Simulation summary

According to r²SCAN, NbNiTe5 (niobium nickel telluride) (Cmcm, orthorhombic) (r²SCAN geometry, a < b < c setting) (remark: without dispersion, so weakly bound layers or chains may lie too far apart) has a (ρ₀λ)_a, constant mean free path of 21.2 ×10⁻¹⁶ Ω m², a (ρ₀λ)_b, constant mean free path of 218 ×10⁻¹⁶ Ω m², a ρλ along the c axis at constant λ of 34.2 ×10⁻¹⁶ Ω m² and a ρ·λ (constant-MFP model, with ρ taken as 3/Tr σ) of 37.1 ×10⁻¹⁶ Ω m².
According to HSE06, AuCu3-type LaPd3 (after r2SCAN structural relaxation) has a ρλ at constant λ of 19.0 ×10⁻¹⁶ Ω m².
At the HSE06 level, Heusler ScAu2In (after r2SCAN structural relaxation) shows a ρλ at constant λ of 11.8 ×10⁻¹⁶ Ω m².
At the r²SCAN level, alpha-ThSi2-type LaGe2 (after r2SCAN structural relaxation) shows a (ρ₀λ)_a, constant mean free path of 20.8 ×10⁻¹⁶ Ω m², a ρλ along the c axis at constant λ of 16.1 ×10⁻¹⁶ Ω m² and a ρ·λ (constant-MFP model, with ρ taken as 3/Tr σ) of 19.0 ×10⁻¹⁶ Ω m².